- CuTaVO6 in P1: HSE06 (remark: not the ground state) maximum site-projected spin moment 0.745 μ_B
- Cs<sub>2</sub>TaSBr<sub>5</sub> in I4mm: SCAN theoretical maximum bandgap in the neighbourhood of the Fermi energy 2.110 eV, theoretical energy gap between occupied and unoccupied states 2.110 eV
- CsAgTeS<sub>3</sub> in P2<sub>1</sub>/c, Mg<sub>Ag</sub>, 1 in 4: DD-RSH-CAM theoretical energy gap between occupied and unoccupied states 0.000 eV, maximum site-projected spin moment 0.149 μ_B
- PuAl3 in Pm-3m, neutral Al vacancy, 32-atom cell, Pu-rich: r²SCAN (remark: not the ground state; doubtful: it includes the strain energy of another functional's geometry) energy of formation 0.61 eV
- ScIrGa<sub>2</sub> in Cmcm: PET-MAD-S 1.6 (machine-learned potential) shear modulus (VRH average) 43.16 GPa, E<sub>Hill</sub> 115.6 GPa, Poisson's ratio (Voigt–Reuss–Hill average) 0.339, longitudinal sound velocity v<sub>l</sub> (polycrystalline) 4.354 km s⁻¹, transverse elastic wave velocity in the polycrystal 2.147 km s⁻¹, Θ<sub>D</sub> (elastic) 280.8 K
- La<sub>2</sub>RhSe(11-20) surface in R-3m, 4.1 Å film: HSEsol+SOC (remark: doubtful: it includes the strain energy of another functional's geometry) surface formation energy 0.87 J m-2
- thortveitite-type Sc<sub>2</sub>Ge<sub>2</sub>O<sub>7</sub>, Cr<sub>Ge</sub>, 1 in 6: PBEsol theoretical energy gap between occupied and unoccupied states 1.143 eV
- Rb2RuCl5Br in I4mm, (100) surface, 14.1 Å film: r²SCAN electron affinity χ 5.85 eV